Computed values

ordered Cd₀.₅Zn₀.₅Te (Pna2₁, #33), -3.6% strain applied along the [001] axis; DFT-r2SCAN; theoretical band gap: 1.50 eV